Simulation summary

Crystal & Case & Method & Remark & Result \\
\hline
wurtzite AlN & vanadium substituting for Al, charge -1, spin 3/2, about C1 symmetry, nucleus: Al with 4 N at 1.86 to 1.91 Å, 3.03 Å from the atom with the most spin & r2SCAN on HSE06 geometries & the sign means little, as η is near 1 & e²qQ/h of ²⁷Al -1.30 MHz \\
α-Al$_2$O$_3$ & Hf substituting for Al complexed with N substituting for O, charge -1, spin 1/2, about C1 symmetry, nucleus: Al with 6 O at 1.81 to 1.99 Å, 3.58 Å from the atom with the most spin & r2SCAN on HSE06 geometries & - & e²qQ/h of ²⁷Al -4.12 MHz; site spin magnetisation (Voronoi-cell integration) 0.004 electrons \\